tetragonal InZnScC2 in P-4m2; PET-OMAD-S (machine-learned potential); lowest optical phonon frequency at Γ (imaginary shown as negative): 44.22 cm⁻¹
monoclinic NbTaY2O8 in C2; SevenNet-l3i5 (machine-learned potential); arithmetic mean of the Voigt and Reuss shear moduli: 59.54 GPa; VRH Young's modulus: 156.2 GPa; Poisson's ratio (Hill): 0.312; polycrystalline P-wave velocity: 5.875 km/s; polycrystalline shear wave velocity: 3.072 km/s; elastic Debye temperature θD: 438.4 K
trigonal W2NbCN2 in P3m1; GGA-PBE; D(E) averaged from about 0.2 eV below to about 0.2 eV above EF: 0.325 states/eV per atom
ordered In0.5Ga0.5S, atomically thin sheet; PBEsol+D3 (remark: doubtful); ionization potential: 6.37 eV
willemite-II trisilicon tetranitride; HSE06@PBE; theoretical bandgap: 5.60 eV [experiment: Si3N4 (amorphous): band gap = 5.0 eV (stoichiometric)]
RbCdGeAs2 in P-1; HSE06@PBE; theoretical minimum vertical band gap: 1.304 eV
trigonal Ta5ZrHf4Si6 in P3; r²SCAN; D(E) averaged from about 0.4 eV below to about 0.4 eV above EF: 0.643 states/eV per atom
tetragonal ordered Hf0.5Ti0.5O2 in P-4m2; GGA-PBE; volume per atom: 10.7 Å^3/atom
BaTiO3 in Amm2; GW (G0W0 from PBEsol); theoretical minimum vertical band gap: 4.114 eV [experiment: BaTiO3 (tetragonal, P4mm): smallest direct gap = 3.13 eV (single crystal, 298 K, from k^2 extrapolation, optical absorption edge)]
Ge2CO6 in C222, at 2.5 GPa; GGA-PBE (remark: doubtful); orientationally averaged effective hole mass (harmonic average): 3.263 m_0
tetragonal TeSe in P4/mmm, -1.5% strain applied along the [110] axis; GGA-PBEsol; D(E) averaged from about 0.2 eV below to about 0.2 eV above EF: 0.524 states/eV per atom; mean magnitude of the group velocity on the Fermi surface: 14.31 10⁵ m/s
cubic OsGe in P213; GGA-PBEsol; lattice parameter along the a axis: 4.882 angstrom; mass density: 15.00 g/cm³; mean nearest-neighbour (NN) spacing: 2.438 angstrom; shortest Os–X distance (X in the first shell): 2.438 angstrom; maximum first-shell bond length around osmium: 2.478 angstrom
rhombohedral ScGaO3 in R-3c; r²SCAN; theoretical bandgap: 3.92 eV
orthorhombic B4AlSb5 in Imm2; optB88-vdW; theoretical bandgap: 0.26 eV
orthorhombic Pt2Fe5Os in Cmmm; r²SCAN; D(E) averaged from about 0.2 eV below to about 0.2 eV above EF: 1.081 states/eV per atom; spin polarization around the Fermi energy: -23.68 %; maximum site-projected spin moment: 3.045 Bohr magnetons
tetragonal NiCo2Fe in P4mm; EAM (force field); arithmetic mean of the Voigt and Reuss shear moduli: 58.17 GPa; VRH Young's modulus: 155.7 GPa; elastic stiffness coefficient c11: 272.8 GPa; elastic stiffness coefficient c12: 65.61 GPa; elastic stiffness coefficient c13: 145.7 GPa; elastic stiffness coefficient c33: 186.5 GPa
PtAg2 in I4/mmm; EAM (force field); volume per atom: 15.9 Å^3/atom
ZrHfSiGe in Pmm2; optB86b-vdW; D(E) averaged from about 0.2 eV below to about 0.2 eV above EF: 0.382 states/eV per atom
rhombohedral Sn2Ni2ZrHf in R3m, biaxially strained by +4.5% in the (11-20) plane, cell otherwise fixed; GGA-PBE; E_strain: 62.62 meV/atom; mean in-plane stress (negative in compression): 10.50 GPa
WO3 in P-421m, at 8 GPa; HSE06@PBE; theoretical bandgap: 2.71 eV [experiment: WO3 (phase not stated) at ambient pressure: band gap = 2.6 eV (direct)]
tetragonal IrCoSi4 in P4/mmm; LDA; D(E) averaged from about 0.2 eV below to about 0.2 eV above EF: 0.351 states/eV per atom
monoclinic ordered Sn0.125Si0.375Ge0.5 in Pm; GGA-PBE; energy relative to the Cm ordering with 42% unlike pairs: -6.141 meV/atom
L12 FePd3 in Pm-3m; LDA; D(E) averaged from about 0.2 eV below to about 0.2 eV above EF: 1.012 states/eV per atom; mean magnitude of the group velocity on the Fermi surface: 2.528 10⁵ m/s; spin polarization around the Fermi energy: -50.60 %; maximum site-projected spin moment: 3.169 Bohr magnetons [experiment: ordered moment = 2.7 μB (Cu3Au type, for Fe)]
elemental bismuth-I, -3% strain applied along the [1-100] axis; PW91; E_strain: 5.305 meV/atom; stress along the uniaxial loading direction (positive for tension): -1.446 GPa